First-principles data

Compound & Case & Functional & Remark & Result \\
\hline
low-cristobalite SiO2(101) (single-silanol coverage: 4.9 nm⁻²) & band of the O-H stretch of OH bonded to Si (2 modes per cell) at the reacting site before the step O-H* + Mo(NtBu)2(NMe2)2 → O-Mo(NtBu)2(NMe2)* + HNMe2, 1.6 nm² cell & PBEsol & - & average interatomic distance in the bonds that stretch 0.979 Å \\
β-Si3N4(0001) with 6.0 NH2 and 6.0 NH per nm² & band of the symmetric N-H stretch of weakly hydrogen-bonded NH2 bonded to Si (4 modes per cell) at the reacting site before the step N-H* + SiMe3(NMe2) → N-SiMe2(NMe2)* + CH4, 1.5 nm² cell & r²SCAN+rVV10 & - & average interatomic distance in the bonds that stretch 1.011 Å; bond-projected interatomic force constant in Cartesian coordinates 41.8 eV/Å²; hydrogen-bonding distance r(H···N) 2.24 Å \\
Si(100)-(2×1), with one H on each dimer atom & band of the C-C stretch of CH3 bonded to C (mixed with the wag of CH2 bonded to C and Si; one mode per cell) at the reacting site after the step Si-H* + Si(nPr)Cl3 → Si-Si(nPr)Cl2* + HCl, 1.2 nm² cell & rev-vdW-DF2 & the product may have lower forms & average interatomic distance in the bonds that stretch 1.529 Å \\
bare α-Al2O3(0001) & band of the symmetric N-C stretch of CH3 bonded to N (mixed with the rock of CH3 bonded to N; one mode per cell) at the reacting site after the step SiMe3(NMe2) → SiMe3* + NMe2*, 1.4 nm² cell & r²SCAN+rVV10 & the product may have lower forms & average interatomic distance in the bonds that stretch 1.445 Å; bond-projected interatomic force constant in Cartesian coordinates 20.7 eV/Å²; contribution of the assigned motion to the band 48 % \\
Ge(100)-(2×1), with one H on each dimer atom & band of the symmetric C-H stretch of CH3 bonded to C (3 modes per cell) at the reacting site after the step Ge-H* + Hf(NEtMe)4 → Ge-Hf(NEtMe)3* + HNEtMe, 1.3 nm² cell & PBEsol & the product may have lower forms & average interatomic distance in the bonds that stretch 1.103 Å \\
bare Ru(0001) surface & band of the antisymmetric Ru-O stretch of O bonded to C and three Ru (mixed with the skeletal bend at Ru bonded to O and 9 Ru; 2 modes per cell) at the reacting site before the step OMe* + H* → MeOH (earlier: MeOH dissociates at a bond to H), 1.0 nm² cell & r²SCAN+rVV10 & - & average interatomic distance in the bonds that stretch 2.147 Å; bond-projected interatomic force constant in Cartesian coordinates 5.2 eV/Å²; contribution of the assigned motion to the band 66 % \\
fluorinated wurtzite ZnO(10-10), with 11.9 F per nm² & band of the antisymmetric Zn-F stretch of F bonded to two Zn (mixed with the skeletal bend at Zn bonded to two F and two O; skeletal bend at Zn bonded to four F and O; the higher in wavenumber of 2 such; 8 modes per cell), 1.3 nm² cell & rev-vdW-DF2 & - & average interatomic distance in the bonds that stretch 1.946 Å \\
H:Si0.5Ge0.5(100)-2×1 with both atoms of every dimer singly H-terminated & band of the Ge-H stretch of GeH bonded to Ge and two Si (one mode per cell) at the reacting site after the step Si-H* + Hf(NMe2)4 → Si-Hf(NMe2)3* + HNMe2, 1.2 nm² cell & rev-vdW-DF2 & one random arrangement of the alloy; the product may have lower forms & average interatomic distance in the bonds that stretch 1.559 Å \\
NH2/H-terminated AlN(10-10) (one NH2 on each surface Al, one H on each surface N) & band of the C-H stretch of CH2 bonded to C and N (the highest in wavenumber of 3 such; one mode per cell) at the reacting site after the step N-H* + Hf(NEtMe)4 → N-Hf(NEtMe)3* + HNEtMe, 0.9 nm² cell & r²SCAN+rVV10 & the product may have lower forms & average interatomic distance in the bonds that stretch 1.097 Å \\
hydroxylated m-HfO2(-111) with 2.3 terminal and 2.3 bridging OH groups per nm² & band of the O-H stretch of hydrogen-bonded OH bonded to two Hf (2 modes per cell) at the reacting site before the step OH* + EtSH → SEt* + H2O, 1.3 nm² cell & rev-vdW-DF2 & - & average interatomic distance in the bonds that stretch 1.012 Å \\